DFT results

Q: What does rVV10 give for a nanosheet of HfZrTa2Se8 (space group C2/m) (1L nanosheet)?
A: The work function Φ is 5.0 eV.

Q: What does GGA-PBEsol give for Ba3SbO6 (space group R-3)?
A: The density of states within about 0.4 eV of the Fermi energy is 0.800 states/eV per atom.